Simulation summary

When GaAgSSe (I212121, #24) is calculated with PBEsol (remark: without LO-TO splitting), the highest optical phonon frequency at Γ is 334 cm^-1.
When BaCuAlSi2 (I-4m2) (+0.8% uniaxial strain along [001]) is calculated with LDA, the frequency of the lowest Γ-point optical mode (negative values denote imaginary frequencies) is 37.09 cm^-1.
When AgAlTe2 (Pmn21) (+1.6% biaxial strain in the (100) plane, other dimensions held) is calculated with r2SCAN, the calculated energy band gap is 0.24 eV. As measured, unstrained AgAlTe2 (chalcopyrite, I-42d) has a band gap of 2.27 eV (300 K).
When AlPS4 (I-4, #82) is calculated with rev-vdW-DF2, the Debye temperature from elastic constants is 329.3 K.
When Mg2PdAg (P4/mmm) is calculated with LDA, the heat of formation is -0.51 eV atom⁻¹.
When YAlO3 (P21/m) is calculated with LDA, the calculated lowest direct band-gap energy E_dir is 4.608 eV.
We ran r2SCAN+SOC on Zr4PdLi intermetallic (P4/mmm, #123) and found that its average DOS within approximately ±0.2 eV of the Fermi level is 0.516 states/eV per atom.
We ran PBEsol on InGa4P2As3 (R3m) and found that its K_0 is 71 GPa.
We ran SCAN on ordered CdS0.2Te0.8 (Imm2, #44) (remark: doubtful: it includes the strain energy of another functional's geometry) and found that its heat of formation is -0.52 eV atom⁻¹.
When Zn3WN4 (zinc tungsten nitride) (I-42m, #121) is calculated with LDA (remark: doubtful: it includes the strain energy of another functional's geometry), the heat of formation is -0.53 eV atom⁻¹.
When As3AlN3P (P3m1, #156) is calculated with SOGGA, the heat of formation is 0.20 eV atom⁻¹.
When TiPtAuLi (I-4m2) (on the lattice of TiPtAuCu) is calculated with r2SCAN, the direction-averaged Drude plasma frequency is 2.286 eV, the in-plane Drude plasma frequency is 2.593 eV, the unscreened plasma frequency along c is 1.493 eV, the direction-averaged ρλ is 40.12 10⁻¹⁶ Ω m², the (ρλ)_ab is 33.25 10⁻¹⁶ Ω m² and the c-axis resistivity–mean free path product is 68.38 10⁻¹⁶ Ω m².